First-principles data

LaCs3Br6 (Fm-3m, cubic) was studied in PBEsol, where its volume equals 48.5 Å³ per atom.

Within PET-MAD-S 1.6 (machine-learned potential), Ga2AlAs2Bi (I-4m2, tetragonal) is found to have an elastic constant C44 of 48.33 GPa, a Poisson's ratio (Hill average) of 0.245, a longitudinal speed of sound in a polycrystal of 4.323 km/s, a transverse speed of sound in a polycrystal of 2.514 km/s and an elastic Debye temperature of 281.4 K.

Within vdW-DF-C09, VCoO4 (Cmmm, orthorhombic) is found to have an energy of formation of -2.02 eV per atom.

Within PBE, Co4Zr4Sb3As (P-43m, cubic) (remark: doubtful) is found to have a mean electronic relative permittivity of 18.73 and a long-wavelength refractive index (mean over directions) of 4.328.